First-principles data

CrB-type niobium monoboride, -1.6% biaxial strain in the (001) plane; DFT (r2SCAN) (remark: without LO-TO splitting); highest phonon wavenumber at q = 0 (without LO–TO splitting): 592 cm⁻¹
tetragonal MgTaCo2 (P4/mmm), +0.8% biaxial strain in the (001) plane; DFT (r2SCAN) (remark: without LO-TO splitting); highest phonon wavenumber at q = 0 (without LO–TO splitting): 300 cm⁻¹
RbMg4P2Bi (P4/mmm); DFT (r2SCAN) (remark: without LO-TO splitting); highest phonon wavenumber at q = 0 (without LO–TO splitting): 329 cm⁻¹
hexagonal Hf2GeN (P63/mmc); DFT (r2SCAN) (remark: without LO-TO splitting); highest phonon wavenumber at q = 0 (without LO–TO splitting): 523 cm⁻¹
α-diplatinum silicide, +2.4% biaxial strain in the (100) plane, other dimensions held; PET-OMAD-S (machine-learned potential) (remark: without LO-TO splitting); highest phonon wavenumber at q = 0 (without LO–TO splitting): 304 cm⁻¹
Ca4SbTe2Cl (I4/mmm); DFT (PBEsol) (remark: without LO-TO splitting); highest phonon wavenumber at q = 0 (without LO–TO splitting): 191 cm⁻¹
cubic Co2AlSi (Fm-3m), -0.8% biaxial strain in the (110) plane; MACE-MPA-0 (machine-learned potential) (remark: without LO-TO splitting); highest phonon wavenumber at q = 0 (without LO–TO splitting): 378 cm⁻¹
orthorhombic Sr2AgGa (Amm2); MACE-MPA-0 (machine-learned potential) (remark: doubtful: it relaxed to a cell whose proportions differ from the given one's by over 8%; without LO-TO splitting); highest phonon wavenumber at q = 0 (without LO–TO splitting): 134 cm⁻¹
tetragonal LaAuGa6 (P4/mmm); HSE12s (remark: without LO-TO splitting); highest phonon wavenumber at q = 0 (without LO–TO splitting): 256 cm⁻¹
tetragonal Fr2NbOF5 (I4mm); PET-MAD-S 1.6 (machine-learned potential) (remark: without LO-TO splitting); highest phonon wavenumber at q = 0 (without LO–TO splitting): 881 cm⁻¹
trigonal CaMg5As4 (P-3m1), -3% biaxial strain in the (10-10) plane; hybrid DFT (HSE06) (remark: without LO-TO splitting); highest phonon wavenumber at q = 0 (without LO–TO splitting): 303 cm⁻¹
LaNiPdAs2 (I-4m2), +1% biaxial strain in the (110) plane; DFT (r2SCAN) (remark: without LO-TO splitting); highest phonon wavenumber at q = 0 (without LO–TO splitting): 221 cm⁻¹